DFT results

[r2SCAN+rVV10] WMgNa4O6(132) in C2/c: surface energy = 1.0 J m-2
[r²SCAN] HfMn3SrN5 in R3m: average volume per atom = 12 Å³/atom
[the RPA on formation and cohesion (on r2SCAN's orbitals)] Zn3TeO6 in R3: RPA energy of formation ΔEf = -1.53 eV per atom, E_coh (RPA) = 3.56 eV per atom
[HSEsol] Na2KSb in Fm-3m: calculated VBM–CBM gap = 1.4 eV; vs experiment: band gap 1.0 eV (cubic, AlCu2Mn type, p-type)
[r²SCAN] RuY2LuGdBr5 in P42/nnm: bulk elastic modulus = 24 GPa
[r²SCAN] FeB4 in Pnnm (remark: the magnetic order is undecided): largest atomic magnetic moment = 0.14 μ_B, magnetization = 0.06 T, absolute value of the spin polarization at EF = 58 %, energy by which FM order is favored over the best competing order = 2 meV per magnetic atom
[r2SCAN+rVV10] I-WCu2Se4: magnetic moment = 0.0 μ_B/atom
[r²SCAN] MoZr3N5 in Pnma: magnetic moment = 0.0 μ_B/atom